Computed values

Compound & Symmetry & System & Method & Remark & ΔEf [eV/atom] & experimental value \\
\hline
ordered TaSe1.5S0.5 & - & 2D form & PET-MAD-S 1.6 (machine-learned potential) & - & -0.96 & - \\
C4Si2Ta3Ti3 & P3m1 & - & GGA-PBEsol & - & -0.78 & - \\
AuCuInSn & P3m1 & - & r²SCAN & doubtful: it includes the strain energy of another functional's geometry & -0.14 & - \\
Nb4AsP3 & Pmm2 & - & r2SCAN+rVV10 & doubtful: it includes the strain energy of another functional's geometry & -1.00 & - \\
Mn3O6W & R3 & - & GGA-PBE & doubtful: it includes the strain energy of another functional's geometry & -1.88 & - \\
Lu2ScNb & Pmm2 & - & PET-OMat-S (machine-learned potential) & - & 0.18 & - \\
ordered Ga0.5Al0.5Sb & C2/m & - & r²SCAN & - & 0.08 & - \\
ReMoO6 & P4mm & - & WC & - & -1.90 & - \\
AuFeO3 & Cm & - & PBE+U & - & -0.89 & - \\
GeMn6Pb & P4/mmm & - & PET-OMat-S (machine-learned potential) & not the ground state & 0.18 & - \\
O6Pb2TiZr & Fm-3m & - & LAK & doubtful: it includes the strain energy of another functional's geometry & -2.73 & - \\
AuPdSn2 & P-3m1 & - & r2SCAN+SOC & - & -0.33 & - \\
MoPtS3Se & Pm & - & rVV10 & - & -0.43 & - \\
InN4ScY2 & P2/m & - & MACE-MPA-0+D3(BJ) (machine-learned potential) & - & -1.41 & - \\
Au4In5Ga3 & P-43m & - & r²SCAN & - & -0.24 & - \\
Ag5Cd3 & Pm & - & SevenNet-0 (machine-learned potential) & - & -0.04 & - \\
Pt3Ga7 & Im-3m & - & r²SCAN & doubtful: it includes the strain energy of another functional's geometry & -0.56 & - \\
AlCuPt2 & I-4m2 & - & GGA-PBE & - & -0.53 & - \\
InSn & P63/mmc & - & GGA-PBE & - & 0.11 & - \\
Si5Ge3 & P-43m & - & PET-OMat-S (machine-learned potential) & - & 0.02 & - \\
Ge2Sb2Te5 & R3m & - & rev-vdW-DF2 & - & -0.10 & Ge2Sb2Te5 (layered tetradymite-like, P-3m1): formation enthalpy = -96.16 kJ/mol (298 K, silver-saturated, extrapolated from 455-505 K, EMF of galvanic cells) \\
As2Cl2FeNb & P-6m2 & ferromagnetic order & r²SCAN & doubtful: it includes the strain energy of another functional's geometry & -0.43 & - \\
O7Sb2Sn2 & P21/c & - & MACE-MPA-0 (machine-learned potential) & - & -1.41 & - \\
O6PbSc2Sr & R32 & - & MACE-MPA-0 (machine-learned potential) & - & -2.67 & - \\